Calculated properties

When phosphorus at the Σ7 (21-30)[0001] symmetric tilt grain boundary in hcp ruthenium (X_Ru substitutional at the GB, distance to GB plane 0.6 Å, one X atom per 0.61 nm²) is calculated with r2SCAN (remark: this method missed its lab check), the segregation energy from a substitutional site in bulk Ru (negative if bound) is -2.17 eV.